Simulation summary

Si(110) covered with hydrogen except at the reacting site, band of the Si-H stretch of SiH bonded to three Si (2 modes per cell) at the reacting site before the step SiH3* → SiH* + H2(g) (at two bonded surface atoms (Ge-SiH3 and Ge-H)), 1.3 nm² supercell
functional: r2SCAN+rVV10
intensity-weighted average harmonic wavenumber: 2152 cm-1
0→1 transition wavenumber (Morse oscillator estimate): 2072 cm-1
harmonic frequency of the deuterated isotopologue (D replacing H): 1547 cm-1